Computed values

[PET-OMat-S (machine-learned potential)] K₂Pt₃Se₄ (space group Fmmm): shear modulus (VRH average) = 5.62 GPa, E_Hill = 15.35 GPa, Poisson's ratio (Hill) = 0.366, aggregate compressional wave velocity VP = 2.015 km s⁻¹, polycrystalline transverse sound velocity = 0.927 km s⁻¹, ΘD (elastic) = 102.9 K
[DFT (LDA)] Mg₂Pt₆C (space group Fm-3m): formation energy per atom = -0.46 eV/atom
[DFT-PBEsol] ordered MgSn₀.₅Ge₀.₅O₃ (space group C2/m) (remark: doubtful: the cell and its end members may not have kept one structure): excess enthalpy over a mechanical mixture of Cmcm MgGeO₃ and Cmcm MgSnO₃ = 11.91 meV/atom
[WC] Hf₂N (space group Pnnm): V/N = 15.1 Å³ per atom